1. non-crystalline TiSi2O6, one H2 molecule, bottleneck geometry for a single cell: centre to nearest atom of the empty glass 1.78 Å, ring composition 1 Ti, 7 Si and 8 O, shortest guest–glass separation H···O 2.24 Å: transition-state theory on r2SCAN+rVV10 (remark: not checked against measurements; a learned potential made the glass; uncertain by an order of magnitude or more; a real film may be far more permeable) log10 permeability coefficient (mol m⁻¹ s⁻¹ Pa⁻¹) for that cell at 25 °C, dilute gas -20.0, log10 permeability coefficient (mol m⁻¹ s⁻¹ Pa⁻¹) for that cell at 200 °C, dilute gas -17.4, log10 permeability coefficient (mol m⁻¹ s⁻¹ Pa⁻¹) for that cell at 400 °C, dilute gas -16.0, log10 permeability coefficient (mol m⁻¹ s⁻¹ Pa⁻¹) for that cell at 900 °C, dilute gas -14.6
2. an isolated pair of neutral Bi atoms, lowest electronic state found, head-on collision, by centre-of-mass energy: scalar-relativistic ωB97M-V (remark: not checked against measurements) r_min at 300 eV 1.100 Å, r_min at 1000 eV 0.835 Å, r_min at 3000 eV 0.620 Å
3. TiCl4 adsorbed on Si-terminated C54-TiSi2(111): r2SCAN+rVV10//rev-vdW-DF2 (remark: the same calculation in rev-vdW-DF2 missed its lab check on binding energies) adsorption Gibbs free energy ΔG_ads(T, p) at T = 200 °C and p = 10 Pa, harmonic approximation 0.48 eV, adsorption Gibbs free energy ΔG_ads(T, p) at T = 300 °C and p = 10 Pa, harmonic approximation 0.73 eV, adsorption Gibbs free energy ΔG_ads(T, p) at T = 400 °C and p = 10 Pa, harmonic approximation 0.97 eV
4. a-SiO2 (4.1 OH/nm²), reaction [C4H10O2Si]H* + MoCl5 → [C4H10O2Si]MoCl4* + HCl at a full inhibitor layer of butyltrihydroxysilane (bound by Si(nBu)(OH)3 + H* → SiC4H11O2* + H2O; 2.8 per nm²), at a gas pressure of 10 Pa, in a 1.45 nm² simulation cell: transition-state theory on optB88-vdW//r2SCAN+rVV10 (remark: not checked against measurements; an unconfirmed saddle; one patch of a glass that a learned potential made; the separated products may be too high; the slab has a lower form; with estimated vibrations) log10(net TOF / s⁻¹) at 250 °C, without competing reactions 2.5, log10(net TOF / s⁻¹) at 400 °C, without competing reactions 1.8, log10(net TOF / s⁻¹) at 550 °C, without competing reactions 1.4